{"compound": "pristine monoclinic HfO₂(-111)", "system": "Hf atom (in Cl2Hf; bonded to 2 Cl, and to 3 O of the surface) of the adsorbed product of the step HfCl3* → HfCl2* + Cl* (earlier: HfCl4 dissociates at its bond to Cl), coverage 0.76 × 10¹⁴ cm⁻²", "method": "PBEsol ΔSCF on r²SCAN+rVV10 geometries", "remark": "not checked against measurements; the product may have lower forms; less sure for a transition metal in a compound", "core-level Hf 4f7/2 binding-energy shift (relative to Hf bonded to 4 Cl in gaseous HfCl4) [eV]": -2.53}
{"compound": "bare anatase TiO2(101)", "system": "Hf atom (in C6H18HfN3; bonded to 3 N, and to 3 O of the surface) of the adsorbed product of the step Hf(NMe2)4 → Hf(NMe2)3* + NMe2*, coverage 0.86 per nm²", "method": "r²SCAN ΔSCF on r²SCAN+rVV10 geometries", "remark": "not checked against measurements; the product may have lower forms; less sure for a transition metal in a compound", "core-level Hf 4f7/2 binding-energy shift (relative to Hf bonded to 4 N in gaseous Hf(NMe2)4) [eV]": 1.56, "initial-state part of the Hf 4f7/2 shift (relative to Hf bonded to 4 N in gaseous Hf(NMe2)4) [eV]": 2.70, "final-state (screening) part of the Hf 4f7/2 shift (relative to Hf bonded to 4 N in gaseous Hf(NMe2)4) [eV]": -1.14}
{"compound": "α-cristobalite SiO₂(101) with 4.9 Q³ silanols/nm²", "system": "Hf atom (in C7H13HfN2; bonded to 2 N and 5 C, and to O of the surface) of the adsorbed product of the step O-Hf(C5H5)(NMe2)2* + NH3 → O-Hf(C5H5)(NH2)(NMe2)* + HNMe2 (earlier: HfCp(NMe2)3 binds at O-H and loses NMe2 as HNMe2), coverage 0.61 × 10¹⁴ cm⁻²", "method": "r²SCAN ΔSCF on r²SCAN+rVV10 geometries", "remark": "not checked against measurements; the product may have lower forms; less sure for a transition metal in a compound", "core-level Hf 4f7/2 binding-energy shift (relative to Hf bonded to 3 N and 5 C in gaseous HfCp(NMe2)3) [eV]": 1.28, "initial-state part of the Hf 4f7/2 shift (relative to Hf bonded to 3 N and 5 C in gaseous HfCp(NMe2)3) [eV]": 1.57, "final-state (screening) part of the Hf 4f7/2 shift (relative to Hf bonded to 3 N and 5 C in gaseous HfCp(NMe2)3) [eV]": -0.29}
{"compound": "bare (001) surface of C54-TiSi₂", "system": "Hf atom (bonded to 4 Cl, and to 2 Si and 2 Ti of the surface) of intact adsorbed HfCl4, coverage 0.64 × 10¹⁴ cm⁻²", "method": "r²SCAN ΔSCF on r²SCAN+rVV10 geometries", "remark": "not checked against measurements; the thin slab distorts; the surface is metastable, as it has a lower form; partly dissociated, with a bond stretched by over 18%; less sure for a transition metal in a compound", "core-level Hf 4f7/2 binding-energy shift (relative to Hf bonded to 4 Cl in gaseous HfCl4, after adding the adsorbate-free surface's work function) [eV]": -5.27, "initial-state part of the Hf 4f7/2 shift (relative to Hf bonded to 4 Cl in gaseous HfCl4, after adding the adsorbate-free surface's work function) [eV]": -2.17, "final-state (screening) part of the Hf 4f7/2 shift (relative to Hf bonded to 4 Cl in gaseous HfCl4, after adding the adsorbate-free surface's work function) [eV]": -3.10}
{"compound": "clean (0001) surface of ruthenium", "system": "Hf atom (bonded to 4 N, and to Ru of the surface) of intact adsorbed Hf(NMe2)4, coverage 0.99 × 10¹⁴ cm⁻²", "method": "r²SCAN ΔSCF on r²SCAN+rVV10 geometries", "remark": "not checked against measurements; less sure for a transition metal in a compound", "core-level Hf 4f7/2 binding-energy shift (relative to Hf bonded to 4 N in gaseous Hf(NMe2)4, after adding the adsorbate-free surface's work function) [eV]": -0.04, "initial-state part of the Hf 4f7/2 shift (relative to Hf bonded to 4 N in gaseous Hf(NMe2)4, after adding the adsorbate-free surface's work function) [eV]": 2.28, "final-state (screening) part of the Hf 4f7/2 shift (relative to Hf bonded to 4 N in gaseous Hf(NMe2)4, after adding the adsorbate-free surface's work function) [eV]": -2.32}
{"compound": "NH₂/NH-terminated a-Si₃N₄ (4.3 NH₂ nm⁻², 4.3 NH nm⁻²)", "system": "Hf atom (in Cl3Hf; bonded to 3 Cl, and to 3 N of the surface) of the adsorbed product of the step N-H* + HfCl4 → N-HfCl3* + HCl, coverage 0.86 × 10¹⁴ cm⁻²", "method": "r²SCAN ΔSCF on r²SCAN+rVV10 geometries", "remark": "not checked against measurements; one small patch, and a learned potential made the glass; the surface is metastable, as it has a lower form; the product may have lower forms; less sure, as electrons probably drifted into a level that the hole pulls down; less sure for a transition metal in a compound", "core-level Hf 4f7/2 binding-energy shift (relative to Hf bonded to 4 Cl in gaseous HfCl4) [eV]": -3.43, "final-state (screening) part of the Hf 4f7/2 shift (relative to Hf bonded to 4 Cl in gaseous HfCl4) [eV]": -1.25}
{"compound": "GaN(0001), with OH on three in four of the top Ga atoms and H2O on the rest", "system": "Hf atom (in Cl3Hf; bonded to 3 Cl, and to 3 O of the surface) of the adsorbed product of the step O-H* + HfCl4 → O-HfCl3* + HCl, coverage 0.95 per nm²", "method": "PBEsol ΔSCF on r²SCAN+rVV10 geometries", "remark": "not checked against measurements; the slab has an unscreened polarization field; the surface is metastable, as it has a lower form; the product may have lower forms; less sure for a transition metal in a compound", "core-level Hf 4f7/2 binding-energy shift (relative to Hf bonded to 4 Cl in gaseous HfCl4) [eV]": -2.30}
{"compound": "Si(100)-(2×1):H with H–Si–Si–H dimers", "system": "Hf atom (in C9H24HfN3; bonded to 3 N, and to Si of the surface) of the adsorbed product of the step Si-H* + Hf(NEtMe)4 → Si-Hf(NEtMe)3* + HNEtMe, coverage 0.85 × 10¹⁴ cm⁻²", "method": "HSE06 ΔSCF on r²SCAN+rVV10 geometries", "remark": "not checked against measurements; the product may have lower forms; less sure for a transition metal in a compound", "core-level Hf 4f7/2 binding-energy shift (relative to Hf bonded to 4 N in gaseous Hf(NEtMe)4) [eV]": -0.14}
{"compound": "O(2×1)/Mo(110) with threefold-hollow adsorption at θ_O = 0.5", "system": "Hf atom (in C9H17HfN2; bonded to 2 N and 5 C, and to 2 O of the surface) of reacted HfCp(NMe2)3 (split into C9H17HfN2 (on Mo and O) and C2H6N (on Mo)), coverage 0.89 × 10¹⁴ cm⁻²", "method": "PBEsol ΔSCF on r²SCAN+rVV10 geometries", "remark": "not checked against measurements; other products may be lower; less sure for a transition metal in a compound", "core-level Hf 4f7/2 binding-energy shift (relative to Hf bonded to 3 N and 5 C in gaseous HfCp(NMe2)3, after adding the adsorbate-free surface's work function) [eV]": 0.71}